## Ruddlesden-Popper Ba2ZrO4 [I4/mmm], (001) surface
r2SCAN results
r2SCAN molecular adsorption energy of H₂: -0.12 eV

## strontium copper cadmium phosphide Sr₁₇Cu₁₈CdP₁₈ [#164]
HSE06 results
theoretical E_g: 0.30 eV

## Sr₆Ge₅N₂ [#59], neutral N vacancy
r2SCAN results
ΔM_tot per vacancy: 0.00 μ_B

## Cs4MgF6 [R-3c], (01-11) surface
r2SCAN+rVV10 results
surface formation energy: 0.42 J m-2

## pyrochlore Y₂Hf₂O₇ [#227]
r2SCAN+rVV10 results
surface energy γ of the (001) face with its energetically favored termination: 1.752 J m-2

## Dy2AuZn16 [R3m]
r2SCAN results
crystal density: 8.82 g/cm^3
ΔE vs. competing phases: -3 meV/atom
DOS at E_F: 0.26 per eV per atom

## copper tin molybdenum sulfide Cu₈Sn₃MoS₁₂ [#1]
B3LYP results
theoretical E_g: 1.32 eV

## Sb₂Se₂S [#166], orbitals: S Sb Se
r2SCAN+D4 results
energy cost of exfoliation per unit area (ΔE_exf): 16.3 meV Å⁻²
monolayer VBM S(s) fraction: 1 %
S p contribution to the monolayer valence band maximum: 24 %
monolayer VBM Sb(s) fraction: 21 %
Sb p contribution to the monolayer valence band maximum: 1 %
monolayer VBM Se(s) fraction: 0.00 %

## intermetallic Nb₆GaSn [#200], (110)-oriented surface
r2SCAN results
surface formation energy: 2.09 J m-2

## magnesium zinc tin sulfide Mg₃Zn₁₂SnS₁₆ [#217]
r2SCAN results
formation enthalpy: -1.02 eV per atom

## intermetallic Re₃Fe [#139]
r2SCAN results
V/N: 14.0 Å³ per atom

## potassium strontium bismuth fluoride KSr₂BiF₈ [#139]
HSE06 results
theoretical E_g: 7.06 eV

## scandium aluminum nitride ScAl₃N₄ [#38], Ni dopant on an Al site
the study of a defect (r2SCAN, against HSE06's band edges) results
ΔE_f of the defect at midgap under optimal growth conditions for its formation: 2.55 eV

## tantalum niobium carbide Ta₃NbC₄ [#65]
r2SCAN results
magnetic moment per atom: 0.00 Bohr magnetons per atom

## HgGaSbTe [R3m], interstitial Li
a hydrogen-like model (on r2SCAN+rVV10's band mass) results
remark: a hydrogen-like estimate
donor level below the CBM: 0.00 eV
deepest defect transition level, from the nearer of the VBM and CBM: 0.00 eV

## NaYZnWO₆ [#4], neutral O vacancy, in the oxygen-rich limit
r2SCAN results
formation energy E_f: 5.28 eV